At the VASP (PBE) level, strained Si(111) (−2%) functionalized with ⅔ monolayer of H and ⅓ monolayer of I shows a grafting energy of -0.248 eV per site, an ionisation potential of 4.79 eV and an electron affinity of 4.43 eV.